Calculated properties

Formula	Space group	System	Theory	Remark	Result
(11-20)-oriented trigonal ordered Ga₀.₅Al₀.₅Sb surface	P3m1, #156	8.8 Å thick film	DFT (PBE)	-	surface energy 0.43 J/m2
(010)-oriented monoclinic Be3 S1 Se2 Te1 Zn1 surface	Cm, #8	11.4 Å thick film	DFT (PBEsol)	-	calculated smallest direct gap 1.630 eV
rhombohedral C1 In2 S1	R3m, #160	-	DFT (PBE)	-	density 5.310 g/cm³; mean distance to the nearest neighbour 2.293 Å; mean distance from S to its 4 nearest neighbours 2.630 Å
CuAu-ordered Al₀.₅Ga₀.₅N	-	Nᵢ⁰, 32-site supercell	HSE06@PBE	doubtful	calculated widest gap near the Fermi level 2.386 eV